{"compound": "clean Cu(111) compared with amorphous SiO2 with an OH density of 4.1 nm⁻²", "system": "initial uptake of methoxo(methyl)bis(methylcyclopentadienyl)hafnium after the inhibitor bis(dimethylamino)dimethylsilane (100 Pa; a layer with a one-molecule gap in each cell wherever it stays), partial pressure of the precursor: 10 Pa", "method": "transition-state theory on rev-vdW-DF2//r2SCAN+rVV10 (no better than guessing on published processes)", "remark": "this method missed its lab check on sticking probabilities; first steps on ideal surfaces, not a film's selectivity; one patch of a glass that a learned potential made; the limits are for a further step that takes 1 s or no time; the reference surface relaxed to a lower form; the slab has a lower form; this approach missed its lab check on selectivity; uptake on Cu(111) may be too high; uptake on SiO2 may be too high", "lower limit of the common logarithm of the Cu(111)-to-SiO2 uptake-rate ratio at 150 °C": -3.3, "lower limit of the common logarithm of the Cu(111)-to-SiO2 uptake-rate ratio at 250 °C": -2.6, "upper bound for the uptake rate on Cu(111) relative to that on SiO2, as log10, at 150 °C": 4.9, "upper bound for the uptake rate on Cu(111) relative to that on SiO2, as log10, at 250 °C": 4.1}